First-principles data

Calculations on rhombohedral InSCl (R3̄m) with r2SCAN (remark: or more) yield a highest hole effective mass in any crystal direction of 50 m0. With r2SCAN+rVV10, we obtain for monoclinic Sr₂Cd₂As₃ (C2/m) a highest hole effective mass in any crystal direction of 3.51 m0, an energy separation to the next band at the valence band maximum of 0.59 eV, a minimum energy separation to the next conduction band for states near the CBM of 0.49 eV, a smallest separation ΔE_min to the next band for near-edge hole states of 0.31 eV, an average effective mass of the heavier carrier of 0.38 m0 and a contrast between the preferred directions of electrons and holes of 3.8.